rev-vdW-DF2//r²SCAN+rVV10 predicts that the removal of one surface atom as SiCl4(g) on Si(110), H-capped at every top Si atom, with Cl in place of 7.2 H per nm² (1.25 nm² cell) (remark: not checked against measurements; an upper bound) has an energy of removal at the most favourable site found, using surface ligands where any are needed of 3.79 eV.